Calculated properties

Bi₂Se₃ (bismuth selenide) (R3̄m), cleavage along the (0001) plane, tetradymite structure, cut between atomic planes 2.80 Å apart, with Se outermost on both sides / r2SCAN+rVV10 (remark: not checked against measurements) / Griffith work of fracture after relaxation in a 1×1 in-plane cell (both fracture surfaces together): 0.291 J/m^2 / unrelaxed cleavage energy (total for both faces): 0.291 J/m^2 / theoretical cohesive strength for rigid-block separation: 1.27 GPa / separation δ at maximum traction: 0.8 Å
Rh (Fm-3m), cleavage through a sheet of Cu on Rh sites in the (111) plane, 4.0 Cu per nm² or 1 per 4 primitive cells of the plane, neutral cell, cut between atomic planes 2.19 Å apart / r2SCAN+rVV10 on r2SCAN geometries (remark: not checked against measurements; r2SCAN probably overstates the clean faces' magnetism) / relaxed work of separation W_sep (both surfaces combined): 5.11 J/m^2
Cu (copper) (Fm3̄m), decohesion at a (111) layer of ruthenium atoms substituting for copper, 9.04 Ru per nm² or 1 per 2 primitive cells of the plane, neutral cell, cut between atomic planes 2.06 Å apart / r2SCAN+rVV10 on r2SCAN geometries (remark: not checked against measurements) / relaxed work of separation W_sep (both surfaces combined): 4.09 J/m^2
Ti₂AlC (P6₃/mmc), cleavage along the (0001) plane, MAX-phase structure, cut between atomic planes 2.28 Å apart, with Ti outermost on one side and Al on the other / r2SCAN (remark: not checked against measurements; r2SCAN probably overstates the clean faces' magnetism) / Griffith work of fracture after relaxation in a 1×1 in-plane cell (both fracture surfaces together): 3.92 J/m^2 / unrelaxed cleavage energy (total for both faces): 3.95 J/m^2 / theoretical cohesive strength for rigid-block separation: 26.7 GPa / separation δ at maximum traction: 0.8 Å / unrelaxed work of separation per bond broken: 0.66 eV
MoSi₂ (molybdenum disilicide) (P6₂22), cleavage along the (101̄1) plane, C40 structure, a cut that shares one atomic plane's atoms between the two sides, with Si outermost on both sides / r2SCAN (remark: not checked against measurements; r2SCAN probably overstates the clean faces' magnetism; treated as a metal, though r2SCAN gives it a small gap) / Griffith work of fracture after relaxation in a 1×1 in-plane cell (both fracture surfaces together): 4.29 J/m^2
AuSn (P6₃/mmc), cleavage along the (0001) plane, NiAs-type structure, cut between atomic planes 1.40 Å apart, with Sn outermost on one side and Au on the other / r2SCAN (remark: not checked against measurements; the clean faces are a reconstruction, which may need heat to form) / Griffith work of fracture after relaxation in a 1×1 in-plane cell (both fracture surfaces together): 1.245 J/m^2
Si (silicon) (Fd3̄m), cleavage along the (110) plane, cut between atomic planes 1.92 Å apart / PBEsol on rescaled r2SCAN geometries (remark: not checked against measurements; the clean faces are a reconstruction, which may need heat to form) / Griffith work of fracture after relaxation in a 1×1 in-plane cell (both fracture surfaces together): 3.22 J/m^2
PdSi (palladium monosilicide) (Pnma), cleavage along the (100) plane, MnP-type structure, axes b < a < c, a corrugated cut whose sides interlock by 0.03 Å, with Pd outermost on both sides, reconstructed in a cell of 6.13 × 6.91 Å / r2SCAN+rVV10 on r2SCAN geometries (remark: not checked against measurements) / work of cleavage into two relaxed surfaces with the energetically most favourable structure found at the r2SCAN level: 3.54 J/m^2